Simulation summary

formula & space group & case & functional & remark & result & measured \\
\hline
Hf₂RhPdSnAs (112̄6) surface & No. 160 & - & r²SCAN & may be polar & specific surface energy 1.91 J/m2 & - \\
ScRh2Ga & Fm-3m & (331) surface & r²SCAN & - & work function φ 3.75 eV & - \\
Bi₂OS₂ & No. 129 & - & r²SCAN+rVV10 & - & energy barrier for interlayer sliding 14.71 meV Å⁻²; sliding barrier ΔE_slide (larger value if there are two inequivalent gaps) 14.71 meV Å⁻² & - \\
Ca₂IrSi (0001) surface & No. 160 & - & the study of adsorption in the RPA (on RPBE's orbitals and structures) & - & energy of on-top CO relative to the most favourable alternative site in the random-phase approximation 0.31 eV & - \\
Na4O(OH)2 & I4/mmm & - & r²SCAN+rVV10 & - & average volume per atom 12.5 Å^3/atom & - \\
PbCd₇Cl₁₂F₆ & No. 149 & - & HSE06+D3 & - & ΔE_f -1.49 eV atom⁻¹ & - \\
Cu₆Cd₆Al₅GeS₁₈ & No. 6 & - & HSEsol & - & average volume per atom 20.3 Å^3/atom & - \\
Ba3Lu2O6 & I4/mmm & - & r²SCAN & - & G 42 GPa; tensile modulus 111 GPa & - \\
ZnInS2Cl & P-4 & - & HSE & - & average volume per atom 25.4 Å^3/atom & - \\
K2Sr2Mg5TiSb8O30 & P3 & - & r²SCAN & - & magnetization M 0.00 μB per atom & - \\
C14 MgCo₂ & - & double counting: fixed, kelvin: 600 & r²SCAN+DMFT at 600 K with a fixed double counting & - & spectral weight on magnetic ions normalised to the total at the poorer edge of the DMFT energy gap, assigned 0 if there is no gap or a broad band sets it 0.00 % & - \\
MgGa₂As₂ & No. 166 & - & a learned potential, on a structure that the potential relaxed and DFT didn't & - & volume after relaxation with a machine-learning interatomic potential instead of DFT 21.03 Å^3/atom; MLIP formation energy (MLIP-relaxed structure, no DFT relaxation) -0.425 eV atom⁻¹; MLIP energy above competing phases (MLIP-relaxed structure, no DFT relaxation) 82 meV/atom & - \\
SiTeS & No. 9 & - & r²SCAN+rVV10 & - & incompressibility 25 GPa & - \\
MgAl2Se2S2 & R-3m & - & HSE06+D3 & - & computed E_g (direct) 3.51 eV; computed E_g (with SOC) 3.23 eV; ρ 3.32 g/cm3; energy relative to competing phases 26 meV/atom & - \\
SrLa₂O₂ & No. 139 & - & r²SCAN+rVV10 & - & average volume per atom 32.4 Å^3/atom & - \\
K₃MoO₅ & No. 129 & - & HSE & - & largest atomic magnetic moment 0.91 Bohr magnetons; saturation magnetization 0.00 T; energy by which FM order is favored over the best competing order -2 meV per magnetic atom & - \\
Cr₂Zr₂GeO₁₂ & No. 60 & - & r²SCAN & - & magnetization M 0.00 μB per atom & - \\
Cd₈Zn₂₄OTe₃₁ & No. 160 & - & r²SCAN & - & ρ 5.68 g/cm3; energy relative to competing phases 39 meV/atom; cohesive energy 2.39 eV atom⁻¹ & - \\
Li10Co(AsO4)4 & Pm & - & r²SCAN+U & - & average volume per atom 10.9 Å^3/atom & - \\
ZrFeGe₂ & No. 55 & - & r²SCAN & - & formation energy of the most stable exchange antisite pair 2.11 eV & - \\
Mg₄Si₇O₁₈ (111) surface & No. 66 & - & r²SCAN & - & specific surface energy 1.31 J/m2 & - \\
Ti₂ZnBi₃ & No. 115 & - & r²SCAN & - & G 47 GPa; tensile modulus 118 GPa & - \\
TiAg₃ & No. 139 & no spin & r²SCAN & - & ΔE_f 0.13 eV atom⁻¹ & - \\
NiAu₂Ga₆ & No. 164 & - & r²SCAN & - & ρ 9.20 g/cm3; energy relative to competing phases 17 meV/atom; cohesive energy 3.41 eV atom⁻¹; DOS at E_F 0.30 per eV per atom & - \\
Ac₃TlO & No. 221 & - & r²SCAN+rVV10 & - & incompressibility 60 GPa & - \\
dimolybdenum nitride & No. 12 & - & HSE & - & computed bandgap energy 0.00 eV & Mo2N (phase not stated): band gap = 0 eV (a metal, no gap) \\
NbV₃O₁₀ (100) surface & No. 4 & - & r²SCAN & - & specific surface energy 0.59 J/m2 & - \\
YAgTe2 & P-421m & - & DD-RSH-CAM with spin-orbit coupling & - & computed bandgap energy 1.46 eV & - \\
Sc₃Mo₈N₁₆ (0001) surface & No. 166 & - & r²SCAN & - & work function φ 7.16 eV & - \\
Hf₅Ir₂Cu₃AlSn₄ & No. 1 & - & HSE & - & computed bandgap energy 0.41 eV & - \\
Tl₂CaTe₂ & No. 166 & - & HSE & - & computed E_g (direct) 1.67 eV; computed E_g (with SOC) 0.83 eV & - \\
Nb₂CoOsSn₂ & No. 122 & - & r²SCAN & - & G 64 GPa; tensile modulus 169 GPa & - \\